{"compound": "ZrPdSi", "space_group": "#186", "method": "PET-OMat-S (machine-learned potential)", "Voigt–Reuss–Hill shear modulus [GPa]": 63.97, "Young's modulus (Voigt–Reuss–Hill average) [GPa]": 166.8, "relative total energy (Pnma phase taken as zero) [meV per atom]": 129.7, "Poisson's ratio (Hill)": 0.303, "vL (polycrystal) [km s⁻¹]": 5.578, "aggregate shear-wave velocity VS [km s⁻¹]": 2.963}